Calculated properties

Within rev-vdW-DF2, a Si_P center (next to 3 B) in Al2B3P4As (space group R3m) (site fraction 1/16) is found to have a computed width of the largest electronic gap close to EF of 0.450 eV and a computed HOMO-LUMO gap of 0.000 eV.